[r2SCAN-D4//ωB97X-D3(BJ)] cleavage of the Ni(NH2)–Br bond in gas-phase NiBr(NH2) (remark: not checked against measurements): bond dissociation energy at 0 K = 3.89 eV